Computed values

Formula  Space group  Case  Method  Mean separation ⟨d⟩ between bismuth and its 5 closest neighbors [angstrom]  Mean separation ⟨d⟩ between antimony and its 5 closest neighbors [angstrom]
monoclinic BiNi₃SbSn₂  Cm  1 + 1 superlattice  DFT-PBEsol  2.719  2.648